{"formula": "La3YO6", "sg": "Cm", "xc": "DFT-r2SCAN", "density [g/cm³]": 6.355, "mean distance to the nearest neighbour [Å]": 2.343, "lattice constant a [Å]": 13.79, "lattice constant b [Å]": 3.889, "lattice constant c [Å]": 6.684, "β of the conventional cell [°]": 118.6}
{"formula": "CuPSe", "sg": "Pmn2_1", "xc": "DFT-r2SCAN", "density [g/cm³]": 5.428, "mean distance to the nearest neighbour [Å]": 2.257, "lattice constant a [Å]": 3.599, "lattice constant b [Å]": 5.032, "lattice constant c [Å]": 5.860, "mean distance from the Cu site to its 6 nearest neighbours [Å]": 2.497}
{"formula": "Cs2SI2Cl2Br2", "sg": "Fmmm", "xc": "DFT-r2SCAN", "density [g/cm³]": 4.030, "mean distance to the nearest neighbour [Å]": 2.799, "lattice constant a [Å]": 9.016, "lattice constant b [Å]": 11.87, "lattice constant c [Å]": 12.05, "mean distance from Cl to its nearest neighbour [Å]": 2.348}
{"formula": "RbLi2BiBr5Cl", "sg": "P1", "xc": "DFT-r2SCAN", "density [g/cm³]": 3.598, "mean distance to the nearest neighbour [Å]": 2.735, "lattice constant a [Å]": 6.928, "lattice constant b [Å]": 6.936, "lattice constant c [Å]": 8.999, "mean distance from Cl to its 3 nearest neighbours [Å]": 2.625}
{"formula": "Ba10SrLa", "sg": "I4/mmm", "xc": "DFT-PBEsol", "density [g/cm³]": 4.056, "mean distance to the nearest neighbour [Å]": 4.101, "lattice constant a [Å]": 6.710, "lattice constant c [Å]": 29.09, "mean distance from the Sr site to its 8 nearest neighbours [Å]": 4.016}
{"formula": "OsO2", "sg": "Pa-3", "xc": "DFT-r2SCAN", "density [g/cm³]": 12.71, "mean distance to the nearest neighbour [Å]": 1.996, "lattice constant a [Å]": 4.879, "mean distance from the Os site to its 6 nearest neighbours [Å]": 1.996, "experiment": "OsO2 (tetragonal, P42/mnm): density 11.37 g/cm³ (294 K)"}
{"formula": "PtNi4Al5", "sg": "P4/mmm", "xc": "DFT-r2SCAN", "density [g/cm³]": 7.638, "mean distance to the nearest neighbour [Å]": 2.501, "lattice constant a [Å]": 2.901, "lattice constant c [Å]": 14.59, "mean distance from the Pt site to its 8 nearest neighbours [Å]": 2.645}
{"formula": "Y4SeS3Te2", "sg": "C2", "xc": "DFT-HSE06", "density [g/cm³]": 4.256, "mean distance to the nearest neighbour [Å]": 2.790, "lattice constant a [Å]": 6.856, "lattice constant b [Å]": 13.48, "lattice constant c [Å]": 6.856, "β of the conventional cell [°]": 104.5}
{"formula": "GaAl3Sb3As", "sg": "R3m", "xc": "DFT-r2SCAN", "density [g/cm³]": 4.441, "mean distance to the nearest neighbour [Å]": 2.587, "lattice constant a [Å]": 4.276, "lattice constant c [Å]": 41.87, "mean distance from the Sb site to its 4 nearest neighbours [Å]": 2.643}
{"formula": "ZrNb2TaS8", "sg": "P3m1", "xc": "r2SCAN+D3(BJ)", "density [g/cm³]": 4.867, "mean distance to the nearest neighbour [Å]": 2.496, "lattice constant a [Å]": 3.384, "lattice constant c [Å]": 24.57, "mean distance from the Ta site to its 6 nearest neighbours [Å]": 2.483}
{"formula": "InGaB3P5", "sg": "Cm", "xc": "DFT-r2SCAN", "density [g/cm³]": 3.974, "mean distance to the nearest neighbour [Å]": 2.087, "lattice constant a [Å]": 18.22, "lattice constant b [Å]": 3.468, "lattice constant c [Å]": 5.123, "β of the conventional cell [°]": 106.3}
{"formula": "AlCoMoNi", "sg": "Pmmm", "xc": "DFT-PBEsol", "density [g/cm³]": 8.052, "mean distance to the nearest neighbour [Å]": 2.527, "lattice constant a [Å]": 3.543, "lattice constant b [Å]": 3.603, "lattice constant c [Å]": 3.886, "mean distance from the Mo site to its 12 nearest neighbours [Å]": 2.602}
{"formula": "MnFe", "sg": "Cmmm", "xc": "DFT-PBEsol", "remark": "doubtful", "density [g/cm³]": 8.829, "mean distance to the nearest neighbour [Å]": 2.435, "lattice constant a [Å]": 3.468, "lattice constant b [Å]": 10.37, "lattice constant c [Å]": 3.475, "mean distance from the Fe site to its 12 nearest neighbours [Å]": 2.452}
{"formula": "PbSi7C2Ge6", "sg": "Imm2", "xc": "DFT-r2SCAN", "density [g/cm³]": 4.737, "mean distance to the nearest neighbour [Å]": 2.197, "lattice constant a [Å]": 7.381, "lattice constant b [Å]": 7.574, "lattice constant c [Å]": 10.83, "mean distance from the Pb site to its 4 nearest neighbours [Å]": 2.624}
{"formula": "Zn4Pd2GaAl", "sg": "P-6m2", "xc": "DFT-r2SCAN", "density [g/cm³]": 7.716, "mean distance to the nearest neighbour [Å]": 2.520, "lattice constant a [Å]": 4.229, "lattice constant c [Å]": 7.935, "mean distance from the Zn site to its 11 nearest neighbours [Å]": 2.758}
{"formula": "Hg2Zn3S2Se3", "sg": "R3m", "xc": "DFT-r2SCAN", "density [g/cm³]": 6.229, "mean distance to the nearest neighbour [Å]": 2.446, "lattice constant a [Å]": 4.058, "lattice constant c [Å]": 50.37, "mean distance from the Hg site to its 4 nearest neighbours [Å]": 2.586}
{"formula": "BaSrAg2As2", "sg": "P-3m1", "xc": "DFT-r2SCAN", "density [g/cm³]": 6.208, "mean distance to the nearest neighbour [Å]": 2.899, "lattice constant a [Å]": 4.582, "lattice constant c [Å]": 8.687, "mean distance from the As site to its 3 nearest neighbours [Å]": 2.646}
{"formula": "VSTe", "sg": "P-6m2", "xc": "r2SCAN+D3(BJ)", "density [g/cm³]": 5.499, "mean distance to the nearest neighbour [Å]": 2.541, "lattice constant a [Å]": 3.372, "lattice constant c [Å]": 12.92, "mean distance from the V site to its 6 nearest neighbours [Å]": 2.541}
{"formula": "HfZr2Pt3Ga3", "sg": "Amm2", "xc": "DFT-r2SCAN", "density [g/cm³]": 12.19, "mean distance to the nearest neighbour [Å]": 2.684, "lattice constant a [Å]": 3.583, "lattice constant b [Å]": 12.31, "lattice constant c [Å]": 7.141, "mean distance from the Ga site to its 4 nearest neighbours [Å]": 2.627}
{"formula": "VMoSi2", "sg": "Pmm2", "xc": "DFT-PBEsol", "density [g/cm³]": 6.176, "mean distance to the nearest neighbour [Å]": 2.509, "lattice constant a [Å]": 3.011, "lattice constant b [Å]": 3.773, "lattice constant c [Å]": 4.807, "mean distance from the V site to its 12 nearest neighbours [Å]": 2.698}
{"formula": "S", "sg": "C222_1", "xc": "rVV10", "density [g/cm³]": 2.168, "mean distance to the nearest neighbour [Å]": 1.989, "lattice constant a [Å]": 5.164, "lattice constant b [Å]": 8.149, "lattice constant c [Å]": 4.668, "mean distance from the S site to its 2 nearest neighbours [Å]": 2.127, "experiment": "S (S8 molecular solid, Fddd): density 2.07 g/cm³ (298 K)"}
{"formula": "NiZnGe", "sg": "P4/nmm", "xc": "DFT-r2SCAN", "density [g/cm³]": 7.749, "mean distance to the nearest neighbour [Å]": 2.456, "lattice constant a [Å]": 3.871, "lattice constant c [Å]": 5.627, "mean distance from the Zn site to its 10 nearest neighbours [Å]": 2.678}
{"formula": "CsPbSb", "sg": "R3m", "xc": "DFT-r2SCAN", "density [g/cm³]": 5.848, "mean distance to the nearest neighbour [Å]": 3.303, "lattice constant a [Å]": 4.610, "lattice constant c [Å]": 21.38, "mean distance from the Pb site to its 3 nearest neighbours [Å]": 3.023}
{"formula": "Ca4PBiBr2", "sg": "P2/m", "xc": "DFT-r2SCAN", "density [g/cm³]": 3.862, "mean distance to the nearest neighbour [Å]": 2.991, "lattice constant a [Å]": 7.563, "lattice constant b [Å]": 4.404, "lattice constant c [Å]": 7.702, "β of the conventional cell [°]": 110.1}